Calculated properties

Task: estimate the ωB97M-V//ωB97X-D3(BJ) result for the gas-phase dissociation Hf(MeCp)⁺ → Hf⁺ + MeCp (remark: not checked against measurements; a ground state's spin is unsure; spin-contaminated; an atom's spin-orbit lowering may be too small).
Answer: D(0 K) 4.73 eV